## In-Ga-Zn oxide (amorphous, 2:1:1 metal atomic ratio), In atom (neighbours O at 2.08, 2.15, 2.18, 2.18, 2.22 and 2.30 Å; nearest metal Zn at 2.93 Å; 4.99 Å from the defect) at an O vacancy holding one H (charge 0; as H on metal; the missing O was bonded to 2 In and 1 Ga; nearest metals In at 1.7 Å, Ga at 2.0 Å, In at 2.2 Å, Zn at 3.8 Å and In at 3.9 Å)
HSE06 on r²SCAN geometries results
remark: not checked against measurements; a learned potential made the glass; it may ionize in a larger cell; this method's Ga and In couplings were 30 to 70% too small in two measured radicals; the isotropic part lacks core polarization; this form is never the stable one in HSE06
¹¹⁵In isotropic hyperfine coupling constant: 20.0 MHz
smallest-magnitude principal value of the ¹¹⁵In hyperfine tensor: 18.8 MHz
A$_{mid}$(¹¹⁵In) (hyperfine principal value of intermediate magnitude): 19.0 MHz
largest-magnitude principal value of the ¹¹⁵In hyperfine tensor: 22.2 MHz

## amorphous In-Ga-Zn oxide (In:Ga:Zn = 1:1:2), O atom (bonded to 1 In and 3 Zn; 3.17 Å from the defect) at an O vacancy holding one H (charge -1; as H on metal; the missing O was bonded to 1 In, 1 Ga and 2 Zn; nearest metals In at 1.7 Å, Zn at 2.1 Å, Zn at 2.2 Å, Ga at 2.6 Å and Ga at 3.5 Å)
r2SCAN results
remark: not checked against measurements; a learned potential made the glass; metals trap two of the electrons, and in HSE06 such forms are almost never as stable as charge +1; without the cell's charged background, about 0.2 eV higher per unit of positive charge; with the core hole its sign may differ
initial-state O 1s core-level shift (CLS) from the mean O binding energy in the defect-free film: -0.16 eV
initial-state O 1s core-level binding energy shift relative to the same atom in the defect-free structure: 0.29 eV

## fully H-terminated diamond(111) (1 ML, one H per top-layer C), etch step (*C)3CH + H(g) → (*C)2CH2 + *C• (H• breaking the C-C back bond), computational cell spanning 0.88 nm² in the surface plane
HSE06-D3(BJ)//r²SCAN+rVV10 with a ωB97M-V cluster correction results
remark: r2SCAN+rVV10 missed its lab check on barriers; a lower path may exist; semilocal DFT tends to lower or remove radicals' barriers
ΔE‡ relative to the adsorbed reactants: 2.32 eV
transition-state energy minus the sum of the isolated reactant energies: 2.39 eV
ΔE‡_rev: 0.70 eV
E$_{a}$,overall (largest value of later-state energy minus earlier-state energy): 2.39 eV

## clean TiC(100) surface with an adsorbed Mg_5 cluster, lowest-energy isomer identified, without surface reaction
PBEsol results
remark: the same calculation in r2SCAN+rVV10 missed its lab check; a larger cell may hold a lower, longer shape
−E$_{form}$ per atom of the adsorbed cluster, relative to isolated adatoms (positive = stable): 0.61 eV
binding energy of one atom to the rest of the adsorbed cluster, relative to an isolated adatom (positive if bound): 0.66 eV
per-atom energy with the bulk metal as zero: 0.13 eV
E$_{b}$ = (E$_{slab}$ + n E$_{atom}$ − E$_{cluster}$/slab)/n: 1.59 eV
energy cost of dividing into two surface-bound clusters with 3 and 2 atoms: 0.92 eV

## isolated B atom on free-standing pristine single-layer 1H-WSe$_{2}$
RPBE-D3(0) on r²SCAN+rVV10 geometries results
remark: barely checked against measurements; a lower site may be missing
binding energy E$_{b}$ at the lowest-energy site (with respect to the isolated atom, positive for binding): 3.08 eV

## amorphous InGaZnO4 with 6.9 OH per nm², band of the O-H stretch of weakly hydrogen-bonded OH bonded to two Zn (one mode per cell) at the reacting site before the step O-H* + O-SiH3* → (O)2SiH2* + H2 (earlier: SiH3(NiPr2) binds at O-H and loses NiPr2 as HNiPr2), 1.2 nm² cell
rev-vdW-DF2 results
remark: not checked against measurements; one small patch, and a learned potential made the glass
infrared band strength per cell for out-of-plane polarisation: 17 km/mol

## polar o-ZrO$_{2}$ co-doped on the cation sublattice with La (6.25%) and Mo (3.12%), zero stress, one Zr$_{29}$La$_{2}$MoO$_{64}$ SQS supercell, best unconstrained minimum-energy path found for switching 32 f.u.
HSE06 on r²SCAN+rVV10 geometries results
calculated energy band gap (at the transition state): 3.7 eV

## CCHCH$_{2}$CCCHCHC* dissociation into CCH$_{2}$CHC* and CCHCHC* on O-precovered Rh(211) (5.6 O/nm²), 1.07 nm² of surface per periodic cell
harmonic transition-state theory on rev-vdW-DF2 results
remark: this method missed its lab check on clean surfaces' barriers; the layer rearranges into a higher form than its reference, and a lower one may exist; the barrier may be too high, as the path starts above the reactants' lowest state; the saddle has no imaginary mode on a rigid slab; the surface itself rearranges; the search may have missed a lower arrangement of the layer
log10 of the reverse rate coefficient in s⁻¹ per surface site at 300 °C, for unit coverages of the reacting species: -1.6

## the reaction cyclo[C(CH2)CCCHCH(O)]* + O* → cyclo[C(CH)CCCHCH(O)]* + OH* on Ir(100)
harmonic transition-state theory on optB88-vdW//rev-vdW-DF2 results
remark: the same calculation in rev-vdW-DF2 missed its lab check on barriers
lg(k$_{f}$/s⁻¹) at 200 °C, site-normalised, unit coverages: 0.0
lg(k$_{f}$/s⁻¹) at 300 °C, site-normalised, unit coverages: 2.2
lg(k$_{f}$/s⁻¹) at 400 °C, site-normalised, unit coverages: 3.8
log10 of the reverse rate coefficient in s⁻¹ per surface site at 300 °C, for unit coverages of the reacting species: 4.9

## indium zinc oxide (amorphous, 2 In per 1 Zn), In atom (neighbours O at 2.05, 2.09, 2.10, 2.14 and 2.40 Å; nearest metal Zn at 2.95 Å; 3.5 Å from the defect) at interstitial H (charge +1; as a hydroxyl; nearest metals Zn at 2.4 Å, In at 2.6 Å, In at 2.8 Å, In at 2.8 Å and In at 3.4 Å)
LAK ΔSCF on r²SCAN geometries results
remark: not checked against measurements; a learned potential made the glass; includes a lasting rearrangement of the glass; without the cell's charged background, about 0.2 eV higher per unit of positive charge
XPS chemical shift ΔE$_{b}$ of the In 3d level relative to its mean in the defect-free film: 0.16 eV

## unsaturated bond on a Ga atom bonded to three N atoms, close to the interface of SiO$_{2}$ on the polar faces of Al$_{0.25}$Ga$_{0.75}$N, 0.6 Å into the Al0.25Ga0.75N from interface 1, the metal face, (0001), of Al0.25Ga0.75N against SiO2, total charge 0, reaction: among the atoms of Ga-H + H′2, a step that breaks Ga-H and H-H and forms Ga-O and H-H
r2SCAN results
remark: one path at one site in one model; a more direct path may be much lower; the H2 is bound to the site; the products have a lower arrangement; only H's modes are counted; not checked against measurements
ZPE correction to E$_{a}$,fwd with ordinary hydrogen (protium): -0.061 eV
zero-point energy correction to the forward activation energy, with deuterium: -0.043 eV
ΔZPE of the reverse barrier with hydrogen: -0.020 eV
zero-point vibrational energy correction to the reverse activation barrier, deuterium isotope: -0.014 eV
zero-point vibrational energy (ZPVE) correction to the energy of reaction, with H: -0.041 eV
ZPE correction to the reaction energy (D): -0.029 eV

## SiCl$_{3}$N(C(CH$_{3}$)(NCH$_{3}$))(CH$_{3}$)* on CoSi$_{2}$(110) (Co/Si termination)
rev-vdW-DF2 results
remark: this method missed its lab check; a lower, chelated state may have been missed
E$_{ads}$ (negative if bound): -0.73 eV
formation energy relative to CH$_{4}$(g), NH$_{3}$(g), SiH$_{4}$(g), HCl(g) and H$_{2}$(g): 0.73 eV

## an extra W atom in organosilicate glass (SiCOH) with one methyl group to each Si, charge +2, Fermi level at mid-gap, mean over cells' lowest sites
HSE06 on r²SCAN geometries results
remark: not checked against measurements; the glass is a bond-switching model
formation energy with μ_W set to the energy of an isolated W atom: -0.27 eV

## monoclinic hafnium oxide, oxygen–hafnium divacancy, 3-coordinate O site, mean O–Hf bond length 2.08 Å, spin-only moments 0 μB (charge 0) and 1 μB (charge -1), charge 0 in a higher-lying local minimum
r2SCAN results
remark: one charge is never the lowest (negative U); this method missed its lab check
acceptor level (0/1-) above E$_{v}$: 0.92 eV
acceptor level (0/1-) below E$_{c}$: 3.66 eV

## (100) silicon with a 2×1 dimer reconstruction and every dimer atom singly Cl-terminated, etch step Cl2(g) → Cl (on a further Si) + Cl (on a further Si and its neighbour Si), with the surface's Si-Si parted (the first reaction of Cl2 near the C-Si dimer bond of (*Si)2(*SiCl)CCl; C in place of the reacting Si atom), computational cell spanning 1.18 nm² in the surface plane
RPBE//r²SCAN+rVV10 results
remark: not checked against measurements
adsorption energy E$_{ads}$ before reaction (negative = exothermic): 0.09 eV
energy of reaction (infinitely separated reactants to product): 0.00 eV

## tungsten disilicide (WSi$_{2}$) [#139], 0.2 at% Si above stoichiometry
RPBE + dilute-defect thermodynamics results
remark: the same calculation in r2SCAN missed its lab check on diffusion in compounds; a lower path may exist; may not be converged with the cell's size
apparent c-axis diffusion activation energy at 300 °C, Si antisite–vacancy complex mechanism, formation plus migration: 6.96 eV
apparent c-axis diffusion activation energy at 300 °C, W antisite–vacancy complex mechanism, formation plus migration: 11.34 eV
effective E$_{a}$ of diffusion by the divacancy mechanism at 300 °C, c direction, sum of formation and migration energies: 7.51 eV
effective activation energy of W interstitial diffusion along the c axis at 300 °C (formation + migration): 13.32 eV

## B1 magnesium oxide, lead substituting for magnesium, defects of charge +2 at 1×10²⁰ cm⁻³, 300 K, single-mode relaxation time approximation, no scattering by free electrons or holes
PBEsol (partly with r²SCAN force constants) + T-matrix and Boltzmann transport results
remark: the same calculation in r2SCAN missed its lab check on dopants that give free carriers; the defect's scattering is probably a little low
vibrational frequency below which modes carry 50% of the phonon heat flux: 6.9 THz
phonon MFP Λ at κ$_{cum}$/κ$_{L}$ = 50%: 18 nm

## clean GaAs(001) with the β2(2×4) reconstruction, reaction PH2C(CH3)3(g) → PHC(CH3)3* + H* (dissociative adsorption) at the two atoms of one dimer (bare As and bare As), dimer in the top layer, surface cell of 2.55 nm²
r²SCAN+rVV10 results
remark: not checked against measurements; the adsorbed state is at another site
E$_{ads}$ before reaction (negative = bound): -1.38 eV

## α-quartz germanium dioxide, tin interstitial migration, path: the lowest for long-range travel along one line, charge +4
HSE06 results
remark: depends on the cell's size; a rival form or path lies close; not checked against measurements
pressure derivative of the migration barrier, dE_m/dP: 12.4 Å3
biaxial strain sensitivity of the activation energy for migration, (001) plane, tension positive: -41 meV/%
smallest signed change in migration barrier per unit tensile strain over all orientations, uniaxial stress along [100]: -37 meV/%
largest (most positive) strain coefficient of the migration energy among orientations, under uniaxial tension along [100]: 14 meV/%

## β-silicon nitride, nitrogen vacancy next to oxygen substituting for nitrogen, N sites with 3 Si ligands, mean bond length 1.73 Å, and 3 Si ligands, mean bond length 1.74 Å, net spin moment 1 μB when the charge is +1 and 0 μB when it is 0
HSE06 results
remark: one charge is never the lowest (negative U)
ΔQ (+1/0): 1.70 amu^½ Å
max. atomic displacement, +1/0: 0.18 Å

## bare, unpassivated (101) surface of the anatase polymorph of TiO$_{2}$, C atom (bonded to 3 H and Al, and to Ti of the surface) of intact adsorbed AlMe3, surface coverage 0.86 nm⁻²
PBEsol ΔSCF on r²SCAN+rVV10 geometries results
remark: its lab check passed, but had no case like this
C 1s core-level binding energy (CLBE, from the surface's pre-adsorption vacuum level, aligned to one measured peak): 288.68 eV

## amorphous phase of ZrO$_{2}$, reaction Zr-O + CH3OH → Zr-OCH3 + H-O of one molecule with one Zr-O bond, for one 2.02 Å Zr–O bond chosen for its low-energy transition state, attacked Zr coordinated by 6 O, leaving O by 3 Zr, Zr–O–Zr angles 130° and 132° to that bond
r²SCAN on r²SCAN+rVV10 geometries results
remark: barely checked against measurements; a learned potential made the glass; other bonds change too; probably about 0.2 eV too low, to judge by coupled cluster on molecules; the search is unsure in glasses with a metal; the attacked bond doesn't fully break
reaction barrier measured from the free molecule and the empty glass: 1.59 eV
ΔE‡ relative to the molecule's lowest minimum beside the bond: 0.73 eV

## gallium zinc oxide (amorphous, 2 Ga per 1 Zn), O atom (bonded to 1 Ga and 2 Zn; 3.44 Å from the defect) at an O vacancy holding one H (charge -1; as H on metal; the missing O was bonded to 3 Ga; nearest metals Ga at 1.6 Å, Ga at 1.7 Å, Ga at 2.2 Å, Zn at 3.3 Å and Ga at 3.5 Å)
HSE06 on r²SCAN geometries results
remark: such values missed their lab check; a learned potential made the glass; metals trap two of the electrons
¹⁷O quadrupolar coupling constant C_Q: 5.83 MHz

## amorphous Ga-Zn oxide (Ga:Zn = 1:5), O atom (bonded to 1 Ga and 3 Zn at 1.88 to 2.12 Å), defect-free, quenched sample 5
r²SCAN with semicore states results
remark: such values missed their lab check; a learned potential made the glass
¹⁷O quadrupolar coupling constant C_Q: 1.78 MHz

## GeO$_{2}$ layer on the (001) surface of germanium, Ge atom (bonded to 1 H at 1.51 Å, 1 O at 1.78 Å and 2 Ge at 2.41 to 2.42 Å; bonded to the added H; 1.0 Å into the Ge from the interface) at interstitial H (charge -1; 0.1 Å into the amorphous GeO2 from the interface) in a stack
r²SCAN ΔSCF on HSE06 geometries results
remark: atoms' shifts narrowly missed their lab check; one small model of the interface; includes a wider rearrangement of the stack; atoms move off their sites
Ge 2p binding energy shift with respect to the average in the interior of defect-free germanium: 0.07 eV

## B- and P-doped silica glass with B:P:Si = 3:2:14 (simulated as Si$_{28}$B$_{6}$P$_{4}$O$_{75}$), reaction P=O + H2 → P(H)-OH of one molecule with one P=O bond, at one typical double bond, 1.45 Å long, between O bonded to 1 P in all and the attacked P, whose O ligands lie at 1.45, 1.57, 1.57 and 1.58 Å
PBE0-D3(BJ) on r²SCAN+rVV10 geometries results
remark: the glass is a bond-switching model
calculated E$_{g}$ (Γ point, unreacted cell without the molecule): 7.81 eV
calculated Γ-point band gap of the supercell in the pre-reaction complex: 7.86 eV
calculated E$_{g}$ (Γ point, TS): 6.05 eV
calculated Γ–Γ gap of the periodic cell in the product configuration: 7.71 eV

## sapphire (alumina), zirconium substituting for aluminum next to lanthanum substituting for aluminum, ground-state configuration in each charge state
HSE06 results
remark: not checked against measurements
relaxation volume in charge state 0: 30.6 Å3

## adsorbed CH$_{3}$OH on Ru(0001) bearing 1.3 preadsorbed 1,5-cyclooctadiene (cod) molecules per nm², 1.59 nm² cell, cod: 1,5-cyclooctadiene
rev-vdW-DF2 results
net adsorbate charge (Bader partitioning of the electron density): -0.03 e
ΔΦ$_{ads}$: -0.25 eV
ω$_{max}$ of the adsorbate (harmonic): 3415 cm^-1

## cassiterite (tin dioxide), palladium interstitial defect, in the energetically most favorable arrangement on its migration route
r2SCAN results
remark: not checked against measurements
relaxation volume for q = +2, E$_{F}$ at the VBM: 13.1 Å3
relaxation volume at charge +2, Fermi level at the bottom of the conduction band: 30.2 Å3

## Al3Hf [I4/mmm], 0.2 at.% excess Hf, D022 structure
PBEsol + transition-state theory with r²SCAN vibrations results
remark: the same calculation in r2SCAN missed its lab check on diffusion in compounds; a lower path may exist
activation energy for net-transport (non-tracer) diffusion of Al in the basal plane at 300 °C: 2.46 eV
base-10 logarithm of the in-plane (basal) diffusion coefficient of Al for net transport rather than tracer motion, in cm²/s, at 100 °C: -34.7
base-10 logarithm of the in-plane (basal) diffusion coefficient of Al for net transport rather than tracer motion, in cm²/s, at 300 °C: -23.2
base-10 logarithm of the in-plane (basal) diffusion coefficient of Al for net transport rather than tracer motion, in cm²/s, at 400 °C: -19.9

## a Ga vacancy near the interface of SiO2 on GaN(1-100), 1.5 Å into the GaN from interface 2, at a site bonded to 4 N
r2SCAN results
remark: one site in one model; not converged with the cell's size; the same calculation in HSE06 missed its lab check
defect transition level (-2/-3) above E$_{V}$ of GaN: 2.14 eV

## amorphous ZnSnO3, reaction Zn-O + HF → Zn-F + H-O of one molecule with one Zn-O bond, at one 1.93 Å bond picked as typical, with the attacked Zn bonded to 4 O, and the leaving O to 3 Zn and 1 Sn at angles of 110°, 119° and 126° to the bond, before the molecule comes
r²SCAN+rVV10 results
remark: a learned potential made the glass
net Bader charge of the zinc atom under attack: 1.32 e
AIM charge on the departing oxygen atom: -1.26 e